Computed values

Sc2PtAuGa4 (space group Amm2); r²SCAN; avg. Im ε_inter for λ from 800 to 2500 nm 29
Y2Co3Ru (space group R-3m); r²SCAN; avg. Im ε_inter for λ from 800 to 2500 nm 41
Hf2Pd9Zn (space group P4/mmm, #123); r²SCAN; avg. Im ε_inter for λ from 800 to 2500 nm 16
Ca3IrGa3Ge2 (space group P-62m); r²SCAN; avg. Im ε_inter for λ from 800 to 2500 nm 16